DFT results

Fe6Pd12Zn (space group R-3)
functional: r²SCAN
average volume per atom: 14.2 Å3/atom

CaCoRuP2 (space group I-4m2)
functional: r²SCAN
unscreened Drude plasma energy: 4.18 eV
minimum unscreened ħω_p over polarizations: 4.06 eV
energy of the lowest plasmon mode: 19.45 eV
αs (opaque sample): 48 %
fraction of daylight transmitted by a 10-nm-thick film: 28 %
hyperbolic window width: 0.00 eV

K2BaUTe4 (space group P2/m)
functional: r2SCAN+rVV10
shortest U–Te distance: 3.04 Å
shortest Ba–Te distance: 3.42 Å
shortest K–Te distance: 3.43 Å

Sr2LaTaO6 (space group P21/c)
functional: r²SCAN
bulk modulus K: 134 GPa